Simulation summary

| Crystal | System | Functional | Remark | Result |
|---|---|---|---|---|
| adsorbed CHC on the (101̄1) surface of ruthenium | 0.93 nm² surface supercell | optB88-vdW//rev-vdW-DF2 | a forced packing, past saturation | E_f per adsorbate at 10.8 nm⁻² (average, referenced to CH₄(g) and H₂(g)) 2.92 eV |
| gas-phase reaction Nb(CH3O)5 → Nb(CH3O)3(HCHO) + CH3OH | - | r²SCAN-D4//PBE0-D3(BJ) | the same calculation in ωB97M-V missed its lab check on main-group barriers; the saddle lies below the separated products | activation enthalpy at 298 K (one step) 163.7 kJ mol⁻¹ |